Simulation summary

At the r²SCAN level, Pd2CuGe4 [R-3m] shows a perceptual lightness L* of 85, a CIELAB a* (+ red, − green) of -2, a CIE 1976 b* coordinate of 1 and a chroma in the CIE L*a*b* colour space of 2.

According to r²SCAN, dysprosium oxytelluride [I4/mmm] has an O-site V_zz of 0.79 ×10²¹ V/m², an O quadrupolar asymmetry parameter η_Q of 0.00, a magnitude of the O quadrupole coupling constant of 0.489 MHz, a frequency of the uppermost O NQR line of 0.147 MHz, a Te-site V_zz of -2.59 ×10²¹ V/m² and a Te quadrupolar asymmetry parameter η_Q of 0.00.